LAK on r²SCAN geometries run on a-InGaZnO4 (cooling rate 3 K/ps), Ga atom (neighbours O at 1.86, 1.86 and 1.87 Å; H at 1.54 Å; nearest metal Zn at 2.85 Å; 1.54 Å from the defect) at an O vacancy holding one H (charge -1; as H on metal; the missing O was bonded to 2 Ga and 1 Zn; nearest metals Ga at 1.6 Å, Zn at 1.7 Å, Ga at 2.1 Å, Ga at 3.1 Å and Zn at 3.5 Å) (remark: such values missed their lab check; a learned potential made the glass; it may ionize in a larger cell; metals trap two of the electrons, and in HSE06 such forms are almost never as stable as charge +1) finished: ⁷¹Ga quadrupole coupling constant (C_Q) = -22.3 MHz, EFG tensor asymmetry = 0.53